DFT results

| compound | symmetry | functional | calculated minimum direct energy gap [eV] |
|---|---|---|---|
| Ga2Al2PSb3 | C2 | HSE | 1.475 |